First-principles data

r2SCAN run on CsAsF6 [R-3] finished: modulus of elasticity in shear = 6 GPa, E-modulus = 17 GPa
r²SCAN+rVV10 run on trigonal GeTe2(11-21) [P-3m1] finished: work function = 4.89 eV
r2SCAN run on rhombohedral Cs2Ba(SeO3)2 [R-3m] finished: bulk elastic modulus = 31 GPa
r2SCAN run on hexagonal HfNiGa(10-11) [P-62m], treated as non-magnetic finished: surface energy σ = 2.10 J m-2
r2SCAN run on hexagonal YNi2Ga [P63/mmc] finished: density = 7.02 g/cm^3, decomposition energy (negative if stable) = 11 meV atom⁻¹, atomisation energy per atom = 4.62 eV per atom, total density of states (TDOS) at E_F = 0.53 per eV per atom
the RPA on the volume (on PBEsol's orbitals) run on orthorhombic NaScSnO4 [Pmc21] finished: RPA equilibrium volume = 11.95 Å³/atom
r2SCAN run on orthorhombic Sc4SiS2 [Cmc21] finished: bulk elastic modulus = 90 GPa
r2SCAN run on rhombohedral Lu3AlO6(21-31) [R-3] finished: surface energy σ = 1.45 J m-2